| Compound | Symmetry | System | Functional | Computed smallest direct gap [eV] |
|---|---|---|---|---|
| Bi3S3O2 | I4/mmm | - | rev-vdW-DF2 | 0.316 |
| ordered Mg$_{0.5}$Hg$_{0.5}$S | No. 8 | +1% biaxial strain in the (001) plane | r2SCANh | 2.032 |